Simulation summary

Ru on the Si site at the (112)[1-10] symmetric tilt grain boundary in C11b MoSi2, in the boundary plane on an Si site, 1 solute per 0.82 nm² by r2SCAN (remark: not checked against measurements; the solute relaxes over 1 Å off that site) → solute segregation energy, referenced to a substitutional site in bulk MoSi2 (negative values favour segregation) -2.69 eV
amorphous oxide of Ga and Zn in the atomic ratio 5:1, Ga atom (neighbours O at 1.82, 1.87 and 1.89 Å; nearest metal Ga at 2.83 Å; 1.71 Å from the defect) with the most spin in its sphere at an O vacancy (charge +1; the missing O was bonded to 3 Ga and 1 Zn; nearest metals Ga at 1.7 Å, Ga at 2.1 Å, Ga at 2.1 Å, Zn at 2.7 Å and Ga at 3.5 Å) by HSE06 on r2SCAN geometries (remark: not checked against measurements; a learned potential made the glass; this method's Ga and In couplings were 30 to 70% too small in two measured radicals; the isotropic part lacks core polarization; this form is never the stable one in HSE06) → Fermi contact term of the ⁶⁹Ga nucleus 1595 MHz, smallest-magnitude ⁶⁹Ga A-tensor principal value 1524 MHz, intermediate-magnitude ⁶⁹Ga A-tensor principal component 1525 MHz, principal ⁶⁹Ga hyperfine coupling constant of largest magnitude 1735 MHz
Pt(MeCp)Me3 adsorbed on a free sheet of graphene, intact molecule, surface coverage 0.77 nm^-2 by r2SCAN+rVV10 → Bader charge on the adsorbate (net, positive for electron loss) 0.00 e, work function shift upon adsorption -0.04 eV
alpha-quartz SiO2 [P3_221], sodium–carbon complex (Na_{i}–C_{Si}), charge +1, C1 symmetry, local vibrational mode: the 3rd highest of 5, in a phonon gap by PBEsol at r2SCAN's lattice (remark: its lab check passed, but had no case like this) → harmonic wavenumber 932 1/cm
gaseous PtO2 by PBE0-D3(BJ) → central Pt to ligand O bond distance 1.678 Å, intrinsic atomic orbital (IAO) charge on the central Pt 1.05 e, Bader charge of the central Pt atom 1.21 e
wurtzite AlN with 8.33% Gd on the cation sublattice, (0001)-oriented film at -3% biaxial strain, single Al44Gd4N48 special quasirandom structure, monodomain by r2SCAN (remark: not checked against measurements) → C11 396 GPa, C12 174 GPa, C13 121 GPa, C33 401 GPa, C44 91 GPa
an extra Li atom in amorphous Al3O3N, charge +1, mean over cells by HSE06 on r2SCAN geometries (remark: not checked against measurements; a learned potential made the glass) → migration barrier over 10 Å from the lowest-energy site 2.04 eV
calcium- and silicon-codoped wurtzite GaN, with 4.17% and 4.17% of cation sites occupied, respectively, stress-free, Ga44Ca2Si2N48 SQS supercell, one configuration by LDA (remark: not checked against measurements) → a-axis lattice parameter 3.164 Å, cell parameter c 5.153 Å
L10 PdZn by r2SCAN with spin–orbit coupling + Boltzmann transport (remark: the same calculation in r2SCAN missed its lab check) → ρ_a(373 K), phonon-limited 6.38 μΩ cm, phonon-limited electrical resistivity along c at 373 K 3.40 μΩ cm, average electrical resistivity over crystal directions at 373 K, phonon scattering only 4.94 μΩ cm
the gas-phase reaction W(NtBu)2(OH)2 → W(NtBu)2(OH) + OH by ωB97M(2)//PBE0-D3(BJ) (remark: not checked against measurements) → BDE at 298 K 472.3 kJ/mol
disordered RuO2 layer on Ru(0001), with 3.8 OH per nm² (a model of ruthenium's native oxide), reaction O-H* + HfCl4 → O-HfCl3* + HCl, surface cell area 1.57 nm² by rev-vdW-DF2//r2SCAN+rVV10 (remark: r2SCAN+rVV10 missed its lab check on barriers; a structure isn't fully relaxed; includes a change of the surface's moments; its electronic state is in doubt; one patch of a glass that a learned potential made) → E_TS − E_IS, with the adsorbed state as initial state (IS) 0.98 eV
Mo2N [I4_1/amd], vacancy-mediated nickel diffusion, substitutional on the Mo site, paired with V_Mo by r2SCAN (remark: not checked against measurements; the host's order may not be its lowest; the perfect host can distort, which makes this less sure; may not be converged with the cell's size) → solute–vacancy binding energy (positive = attractive) -0.20 eV
hcp Mg [P63/mmc] by RPBE + Boltzmann transport with electron-phonon scattering (remark: the same calculation in r2SCAN missed its lab check on Hall coefficients for a constant mean free path) → ordinary low-field Hall coefficient R_H for B ∥ a at 295 K (negative for electrons) -0.712 ×10⁻¹⁰ m³/C, initial slope dρ_H/dB of the ordinary Hall resistivity at 295 K for B ∥ c (negative if electron-like) -1.13 ×10⁻¹⁰ m³/C, ordinary Hall coefficient R_0 in the weak-field limit at 295 K, averaged over directions (negative for electron-like carriers) -0.850 ×10⁻¹⁰ m³/C, lattice-scattering-limited Hall mobility at 295 K based on averages over directions 21 cm²/(V s)
elementary step Co(PF3)2* → Co(PF3)* + PF3* on CoSi(100) with mixed Co/Si termination by RPBE//rev-vdW-DF2 (remark: a bond is so stretched that an adsorbate may be little more than its pieces; no saddle, as the path falls straight to the products; the top lies below the separated reactants or products) → E_a along the proposed path (from the adsorbed reactant) -0.03 eV
gas-phase reaction LaBr2 → LaBr + Br by a collision-limit estimate on r2SCAN-D4//PBE0-D3(BJ) (remark: not checked against measurements; a ground state's spin is unsure) → upper limit of log10 k∞ (k∞ in s⁻¹) at 200 °C -34.3, upper limit of log10 k∞ (k∞ in s⁻¹) at 300 °C -25.7, upper limit of log10 k∞ (k∞ in s⁻¹) at 400 °C -19.6
α-Al2O3, oxygen divacancy (V_{O}–V_{O}), charge -1, spin 1/2, about Ci symmetry, nucleus: Al with 5 O at 1.88 to 2.01 Å, 2.82 Å from the atom with the most spin, mean of 2 alike by DD-PBE0 on HSE06 geometries → ²⁷Al C_Q -6.36 MHz, atomic spin population (Voronoi partitioning) 0.160 electrons